Crystal	Symmetry	Theory	Plasma frequency [eV]	Rms Fermi velocity [×10⁵ m/s]	Resistivity times mean free path [×10⁻¹⁶ Ω m²]	Lowest plasma frequency [eV]	Highest plasma frequency [eV]	Resistivity times mean free path along best axis [×10⁻¹⁶ Ω m²]
LaNi9Zn2	P4/mbm	r2SCAN meta-GGA	3.28	2.48	16.1	2.99	3.80	12.4
Ag3PdCa2	Cm	r2SCAN meta-GGA	4.57	7.22	18.0	4.06	4.87	15.6
PtRh6Ni2	C2/m	r2SCAN meta-GGA	5.62	3.59	6.26	4.76	6.85	4.42
Hf2YBa3O9	P-3m1	r2SCAN meta-GGA	1.33	1.65	49.4	1.21	1.38	45.8
CrMo2W	P4mm	r2SCAN meta-GGA	6.03	6.67	9.73	5.77	6.15	9.48
Hf5TiC6	C2/m	r2SCAN meta-GGA	3.62	7.08	27.7	3.58	3.68	27.1
Sc3Nb2C4	C2/m	r2SCAN meta-GGA	2.51	3.01	25.3	1.98	2.97	19.8
ZnNi8Co2	C2/m	r2SCAN meta-GGA	5.40	3.90	9.94	5.18	5.52	9.52
CuRhCa4	C2/c	r2SCAN meta-GGA	2.69	3.73	27.1	2.49	3.03	22.0
SnGaGe2	I-42d	r2SCAN meta-GGA	5.03	7.19	15.9	5.00	5.08	15.6
Nb2MnFe5B2	P4/mbm	r2SCAN meta-GGA	2.73	2.16	16.6	2.14	3.65	11.4
SnGaCa	P63/mmc	r2SCAN meta-GGA	1.66	5.27	98.4	1.56	1.84	84.5
Ni6Sc5Y	Cmmm	r2SCAN meta-GGA	5.63	5.51	8.74	5.50	5.73	8.52
GaAu5	P21/m	r2SCAN meta-GGA	6.04	9.88	14.0	5.72	6.56	11.9
YSc2Ag	Pnma	r2SCAN meta-GGA	1.21	1.50	55.9	0.98	1.43	41.1
Ba6ON2F3	C2/m	r2SCAN meta-GGA	2.64	5.37	38.9	2.41	2.88	32.7
Al5Mn2Zr	I4/mmm	r2SCAN meta-GGA	3.01	4.14	25.1	2.01	3.40	20.7
SnNi6As	P4/mmm	r2SCAN meta-GGA	2.91	2.79	17.2	2.51	3.09	15.4
FeNiAl2	P4/mmm	r2SCAN meta-GGA	2.39	2.60	24.9	2.38	2.39	24.5
Sn2IrLa2	C2/m	r2SCAN meta-GGA	2.36	3.69	34.8	1.52	3.28	19.6
CuPtYSi2	P4/nmm	r2SCAN meta-GGA	5.44	8.09	13.9	4.36	5.90	11.8
BiSr	P4/mmm	r²SCAN+rVV10	5.23	8.49	17.9	3.44	7.65	10.2
YMnCoC2	I-4m2	r2SCAN meta-GGA	2.71	2.67	19.2	2.45	2.84	18.5
Cu9Pd2Rh	P4/mmm	r2SCAN meta-GGA	5.67	5.67	9.52	5.62	5.69	9.48